Computed values

Q: What does DFT (r2SCAN) give for Nb on Zn's site in Zn4SeS3 (space group P-43m) (an ordered alloy)?
A: The QTAIM charge of the Nb atom with the defect in the +3 charge state is 1.96 e, the QTAIM charge of the Nb atom with the defect in the +2 charge state is 1.80 e, the QTAIM charge of the Nb atom with the defect in the +1 charge state is 1.58 e and the QTAIM charge of the Nb atom with the defect in the 0 charge state is 1.30 e.